Calculated properties

With r²SCAN, we obtain for Hf₂ScN₂ [Immm] a formation energy from the elements of -1.59 eV atom⁻¹.
Calculations on W₂PrNaO₈ [C2/m] with r²SCAN yield a formation energy from the elements of -2.71 eV atom⁻¹.